## InIr$_2$Sr$_2$ (space group Immm)
r2SCAN results
permittivity at 633 nm (ε1): -1.3
permittivity at 633 nm (ε2): 19